Computed values

| crystal | symmetry | system | theory | remark | result |
|---|---|---|---|---|---|
| InGaAsSb | P3m1, No. 156 | [0001]–[11̄00] shear strain: +1.5% | PBEsol | - | mean NN distance 2.551 Å; minimum distance from Sb to its nearest neighbors 2.638 Å; maximum distance from Sb to its first-shell neighbors 2.826 Å |
| HfSTe | - | atomically thin sheet, isotropic in-plane strain of +1.2% | PBEsol | - | mean NN distance 2.643 Å; thickness between the outermost atoms 3.156 Å; minimum distance from Hf to its nearest neighbors 2.524 Å; maximum distance from Hf to its first-shell neighbors 2.524 Å |
| W₆AlSiC₄ | P6̄m2, No. 187 | with the lattice vectors of Ti₆AlSiC₄ | PBEsol | - | mean NN distance 2.220 Å; mean distance between the W site and its first-shell neighbors 2.146 Å |
| InTe | - | atomically thin sheet | PBE | - | mean NN distance 2.854 Å; thickness between the outermost atoms 5.595 Å; unit-cell edge length a 4.383 Å; mean distance d_avg of the 3 nearest atoms from the Te site 2.885 Å |
| Si₅GeN₈ | Cc, No. 9 | [001]–[010] shear strain: +6.75% | PBEsol | - | mean NN distance 1.743 Å; minimum distance from Si to its nearest neighbors 1.714 Å; maximum distance from Si to its first-shell neighbors 1.775 Å |
| Ag₅PS₄Cl₂ | Amm2, No. 38 | [001]–[100] shear strain: +3.38% | PBEsol | - | mean NN distance 2.317 Å; minimum distance from P to its nearest neighbors 2.074 Å; maximum distance from P to its first-shell neighbors 2.080 Å |
| CdI₂ | - | atomically thin sheet, isotropic in-plane strain of +4% | PBEsol | - | mean NN distance 3.011 Å; thickness between the outermost atoms 3.257 Å; minimum distance from Cd to its nearest neighbors 3.011 Å; maximum distance from Cd to its first-shell neighbors 3.011 Å |
| TiSSe | - | atomically thin sheet, with the lattice vectors of ReSSe | PBEsol | - | mean NN distance 2.405 Å; thickness between the outermost atoms 3.347 Å; mean distance d_avg of the 6 nearest atoms from the Ti site 2.440 Å |
| ScGa2AlN4 | P-42m | +1% biaxial strain in the (001) plane, other dimensions held | PBEsol | - | mean NN distance 1.955 Å; minimum distance from N to its nearest neighbors 1.922 Å; maximum distance from N to its first-shell neighbors 2.067 Å |
| Sc₄GaAlAs₆ | P3m1, No. 156 | with the lattice vectors of In₄GaAlAs₆ | PBEsol | - | mean NN distance 2.553 Å; mean distance d_avg of the 4 nearest atoms from the Sc site 2.602 Å |
| Al₂Se₃ | P3̄m1, No. 164 | +2.4% strain along [11̄00], no Poisson relaxation | PBE+D3(BJ) | - | mean NN distance 2.511 Å; minimum distance from Se to its nearest neighbors 2.453 Å; maximum distance from Se to its first-shell neighbors 2.810 Å |
| AuSn | Pnma, No. 62 | - | PBEsol | - | mean NN distance 2.792 Å; unit-cell edge length a 8.618 Å; cell length b 3.572 Å; c lattice constant 5.549 Å; mean distance d_avg of the 8 nearest atoms from the Sn site 3.051 Å |
| Ba3HfPb2O9 | Pmm2 | on the lattice of Ba3HfTi2O9 | PBE | - | mean NN distance 2.208 Å; mean distance d_avg of the 5 nearest atoms from the Pb site 2.061 Å |
| WTeSe | - | sheet | PBEsol | - | mean NN distance 2.586 Å; thickness between the outermost atoms 3.771 Å; unit-cell edge length a 3.383 Å; cell length b 5.834 Å; mean distance d_avg of the 3 nearest atoms from the Se site 2.528 Å |
| TiZr2TaSe8 | C2/m | +1.5% biaxial strain in the (100) plane, other dimensions held | PBE+D3(BJ) | - | mean NN distance 2.638 Å; minimum distance from Se to its nearest neighbors 2.596 Å; maximum distance from Se to its first-shell neighbors 2.672 Å |
| GeBiSbTe4 | - | sheet, -1% uniaxial strain in its plane, at right angles to a shortest lattice vector | PBE | - | mean NN distance 2.995 Å; thickness between the outermost atoms 11.26 Å; minimum distance from Te to its nearest neighbors 2.830 Å; maximum distance from Te to its first-shell neighbors 3.309 Å; in-plane transverse strain 0.261 % |
| In₄Ga₄P₅As₃ | Cm, No. 8 | +1.6% strain along [010], no Poisson relaxation | PBE | - | mean NN distance 2.482 Å; minimum distance from As to its nearest neighbors 2.500 Å; maximum distance from As to its first-shell neighbors 2.643 Å |
| Sr2HfTiO6 | P4/m | +1.5% biaxial strain in the (001) plane, other dimensions held | PBE | - | mean NN distance 2.155 Å; minimum distance from Hf to its nearest neighbors 2.043 Å; maximum distance from Hf to its first-shell neighbors 2.099 Å |
| MoSSe | - | sheet | r2SCAN | - | mean NN distance 2.451 Å; thickness between the outermost atoms 3.209 Å; unit-cell edge length a 3.250 Å; mean distance d_avg of the 6 nearest atoms from the Mo site 2.470 Å |
| Mg₂H₂GeO₅ | Imm2, No. 44 | [010]–[001] shear strain: +3% | PBEsol | - | mean NN distance 1.523 Å; minimum distance from Ge to its nearest neighbors 1.742 Å; maximum distance from Ge to its first-shell neighbors 1.789 Å |
| TaVB₂ | R3̄m, No. 166 | with the lattice vectors of TaVC₂ | PBE | - | mean NN distance 2.139 Å; mean distance d_avg of the 6 nearest atoms from the B site 2.169 Å |
| TaNbO₅ | Pm, No. 6 | +2% strain along [001], no Poisson relaxation | LDA | doubtful | mean NN distance 1.898 Å; minimum distance from O to its nearest neighbors 1.850 Å |
| Ag₃Cu₃In₂ | Pmm2, No. 25 | +2% strain along [100], no Poisson relaxation | PBEsol | - | mean NN distance 2.669 Å; minimum distance from Ag to its nearest neighbors 2.619 Å; maximum distance from Ag to its first-shell neighbors 3.313 Å |
| Na₃Bi₂ | C2/c, No. 15 | +2.4% strain along [100], no Poisson relaxation | PBEsol | - | mean NN distance 3.197 Å; minimum distance from Na to its nearest neighbors 3.247 Å; maximum distance from Na to its first-shell neighbors 4.047 Å |
| InGaSeTe2 | - | sheet, on the lattice of InSbSeTe2 | PBE | - | mean NN distance 2.612 Å; thickness between the outermost atoms 7.596 Å; mean distance d_avg of the 6 nearest atoms from the Ga site 3.404 Å |
| Pb2Si4C3Ge3 | P3m1 | on the lattice of Sn2Si4C3Ge3 | rev-vdW-DF2 | - | mean NN distance 2.186 Å; mean distance between the Pb site and its first-shell neighbors 3.114 Å |
| theta-CuGa₂ | - | -2.25% biaxial strain in (001), no Poisson relaxation | PBEsol | - | mean NN distance 2.478 Å; minimum distance from Ga to its nearest neighbors 2.447 Å; maximum distance from Ga to its first-shell neighbors 2.746 Å |
| Ge3S2Se4 | P3m1 | on the lattice of Sn3S2Se4 | PBE+D3(BJ) | - | mean NN distance 2.598 Å; mean distance d_avg of the 6 nearest atoms from the Ge site 2.605 Å |
| CoPt₃Si₄ | Pm, No. 6 | [010]–[001] shear strain: +4.5% | PBEsol | - | mean NN distance 2.340 Å; minimum distance from Co to its nearest neighbors 2.280 Å; maximum distance from Co to its first-shell neighbors 2.924 Å |
| InAlAsSb | Pm | +2.25% uniaxial strain along [100], other dimensions held | r2SCAN | - | mean NN distance 2.597 Å; minimum distance from As to its nearest neighbors 2.485 Å; maximum distance from As to its first-shell neighbors 2.742 Å |
| Al₃AsSb₂ | P3m1, No. 156 | [0001]–[11̄00] shear strain: +1.5% | PBEsol | - | mean NN distance 2.561 Å; minimum distance from As to its nearest neighbors 2.468 Å; maximum distance from As to its first-shell neighbors 2.557 Å |
| InS | - | atomically thin sheet, +1.6% in-plane uniaxial strain perpendicular to the shortest lattice vector | PBE | - | mean NN distance 2.549 Å; thickness between the outermost atoms 5.155 Å; minimum distance from S to its nearest neighbors 2.549 Å; maximum distance from S to its first-shell neighbors 2.559 Å; in-plane transverse strain -0.429 % |